compound	space group	system	method	remark	result
MgCdHg<sub>2</sub>S<sub>4</sub>	No. 121	Tl substituting for Cd (TlCd), 1 out of 8	HSE06 hybrid DFT	doubtful	net spin magnetization integrated over the cell 1 Bohr magnetons
MnPtCu<sub>2</sub>	No. 139	-	r2SCAN meta-GGA	-	cell parameter a 3.738 Å; unit-cell parameter c 7.578 Å
SrPt<sub>2</sub>Zn<sub>3</sub>	No. 191	La substituting for Sr (LaSr), 1 out of 6	r2SCAN meta-GGA	-	substitutional energy -0.5 eV
Ti<sub>3</sub>TaAl<sub>8</sub>	No. 38	neutral Ti vacancy (VTi) (site 1 of 3), supercell size: 36 atoms, reference: pure elements	r2SCAN meta-GGA	-	formation energy E<sub>f</sub> 2.0 eV
Pd<sub>3</sub>InSn	No. 12	(100) surface plane, film thickness 9.7 Å	SevenNet-0 (machine-learned potential)	-	surface energy σ 0.7 J/m2
TiHg	P4/mmm	(110) surface, 12.7 Å film	HISS	doubtful: it includes the strain energy of another functional's geometry	surface energy σ 1.2 J/m2
TiCu<sub>3</sub>S<sub>4</sub>	No. 215	Se substituting for S (SeS), 1 out of 16	r2SCAN meta-GGA	-	DOS near E<sub>F</sub> (about ±0.4 eV) 0.711 states/eV per atom
NbVCo<sub>2</sub>	No. 123	(110) surface plane, film thickness 7.8 Å	PET-OMat-S (machine-learned potential)	-	surface energy σ 2.2 J/m2
Zr<sub>4</sub>Ag	No. 139	Cd substituting for Ag (CdAg), 1 out of 5	HSE06 hybrid DFT	-	DOS near E<sub>F</sub> (about ±0.4 eV) 0.808 states/eV per atom
MgScIrNi	No. 216	(110) surface plane, film thickness 6.6 Å	vdW-DF3-opt2	-	workfunction 4.3 eV
TiW2NbSe8	P-6m2	-	DFT-LDA	-	DOS near E<sub>F</sub> (about ±0.4 eV) 0.383 states/eV per atom
La<sub>2</sub>PdCuGe<sub>2</sub>	No. 187	-	r2SCAN meta-GGA	-	DOS near E<sub>F</sub> (about ±0.4 eV) 0.578 states/eV per atom
Sn<sub>4</sub>Si<sub>4</sub>CGe<sub>7</sub>	No. 1	Ga substituting for Si (GaSi) (site 4 of 4), 1 out of 8	optB88-vdW	-	substitutional energy -0.2 eV
Sc<sub>4</sub>TiIn<sub>5</sub>	No. 123	(110) surface plane, film thickness 8.8 Å	r2SCAN meta-GGA	doubtful	DOS near E<sub>F</sub> (about ±0.2 eV) 0.667 states/eV per atom
Fe<sub>2</sub>Co<sub>2</sub>Al	No. 166	-	r2SCAN meta-GGA	-	mean atomic volume 12 A^3/atom
Cs<sub>2</sub>Ti<sub>2</sub>TeSe<sub>3</sub>	No. 1	-	HSE06 hybrid DFT	-	ΔH<sub>f</sub> -1.4 eV/atom